Calculated properties

When MnFeO$_{2}$(OH)$_{2}$ (No. 4) is calculated with r²SCAN+U, the formation energy is -1.6 eV per atom.
We ran r²SCAN+U on NaCrF$_{4}$ (No. 5) and found that its density is 3.40 g/cm³.
When NbTeBr3 (P2/c) is calculated with r²SCAN+rVV10, the formation energy is -0.9 eV per atom.
When Li3Ba2NbN4 (C2/c) is calculated with r²SCAN, the formation energy is -1.0 eV per atom.